r2SCAN+rVV10//rev-vdW-DF2 run on MoCp2Cl2 adsorbed on Mo(110) precovered with 11.4 O per nm², 1.75 nm² cell (remark: the same calculation in rev-vdW-DF2 missed its lab check on clean surfaces; an adsorbed state may be short-lived; it may split as it lands; the layer has a lower arrangement that the search missed; it binds differently on the clean surface) finished: adsorption energy difference from the bare surface (positive if weaker) = 0.55 eV
rev-vdW-DF2 run on CH3CHOH adsorbed on Ru(0001) precovered with 1.3 cod per nm², 1.59 nm² cell, cod: 1,5-cyclooctadiene (remark: this method missed its lab check on clean surfaces; the clean surface's cell may differ in width) finished: adsorption energy difference from the bare surface (positive if weaker) = 0.21 eV